Calculated properties

gas-phase reaction PMe2I → PMe2 + I / PBE0-D3(BJ) / P-I bond length to the leaving ligand in the reactant: 2.461 Å / total Wiberg-Mayer bond index to the leaving ligand: 0.94 / relaxed bond force constant k_relaxed for the bond that dissociates: 166 N/m / sum of Bader atomic charges over the leaving ligand in the reactant: -0.26 e / bond snapping energy (electronic, unrelaxed fragments): 264 kJ/mol